1. B2 BeTi, neutral Ti-on-Be antisite defect, supercell size: 64 atoms, chemical potential limit: Be-rich: GGA-PBEsol (remark: doubtful) defect formation energy 2.03 eV
2. VPd [P4/nmm, #129]: PET-OMat-S (machine-learned potential) average volume per atom 14.4 Å³ per atom
3. CaNi3Si2 [P6/mmm, #191], neutral N in an interstitial position, 36 atoms per supercell: AM05 D(E) averaged from about 0.4 eV below to about 0.4 eV above E_F 0.517 states/eV per atom
4. YZnIn6 [P4/mmm, #123], Pb atom occupying an In lattice site (site 1 of 2), on 1 of 24 sublattice sites: PET-OMat-S (machine-learned potential) (remark: doubtful: it relaxed to a cell whose proportions differ from the given one's by over 8%) substitutional energy 0.10 eV
5. Bi2Ge2O7(110) slab [C2/m, #12], 11.3 Å thick film: HSE electron affinity χ 3.44 eV
6. TiTaGe [P31m, #157]: OFR2 D(E) averaged from about 0.4 eV below to about 0.4 eV above E_F 0.774 states/eV per atom
7. SrLa2Ag(110) slab [P4mm, #99], 10.6 Å thick film: GGA-PBEsol surface formation energy 0.67 J/m²
8. Ta2WVS8 [P3m1, #156], As atom occupying a S lattice site (site 6 of 8), on 1 of 24 sublattice sites: PBEsol+DMFT highest long-lived on-site d-electron moment in the paramagnetic (PM) phase 0.552 μ_B, highest instantaneous on-site magnetic moment of the d electrons 1.830 μ_B
9. Ga2Se3 [C2/m, #12], Zn atom occupying a Ga lattice site (4-fold site), on 1 of 12 sublattice sites: mBEEF theoretical widest band gap in the vicinity of the Fermi level 1.716 eV, theoretical energy separation between the highest filled and lowest empty states 0.000 eV [lab value: undoped Ga2Se3 (phase not stated): band gap = 1.9 eV]
10. V8Ni(100) slab [I4/mmm, #139], 8.7 Å thick film: GGA-PBEsol average distance from each atom to its closest neighbor 2.402 angstrom, geometric slab thickness excluding atomic radii 7.129 angstrom, minimum nearest-neighbour distance 2.155 angstrom
11. Ba5Sb4 [P21/c], Bi substituting for Sb (7-fold site), 1 in 16: DSH theoretical widest band gap in the vicinity of the Fermi level 0.922 eV, theoretical energy separation between the highest filled and lowest empty states 0.922 eV
12. ordered InSe0.75S0.25 [P3m1, #156]: SevenNet-l3i5+D3(BJ) (machine-learned potential) enthalpy of formation -0.51 eV atom⁻¹
13. CrTi2ZrN4 [R3m, #160]: r²SCAN D(E) averaged from about 0.4 eV below to about 0.4 eV above E_F 0.325 states/eV per atom, spin polarisation near the Fermi level -10.45 %, maximum local spin moment 2.394 μ_B
14. Pt2Al3 [P-3m1, #164], vanadium atom occupying an Al lattice site (11-fold site), on 1 of 27 sublattice sites: r²SCAN a 4.211 angstrom, lattice constant c 5.204 angstrom, volume change per atom 0.269 %
15. HfPtNiZn [F-43m, #216], neutral Pt-on-Hf antisite defect, 32 atoms per supercell: r²SCAN average outward relaxation of the first-neighbor shell around the defect -0.049 angstrom, maximum host-atom displacement Δr_max 0.092 angstrom
16. Sc3Pt2In(101) slab [P4/mmm, #123], 12.6 Å thick film: r2SCAN+SOC D(E) averaged from about 0.2 eV below to about 0.2 eV above E_F 0.546 states/eV per atom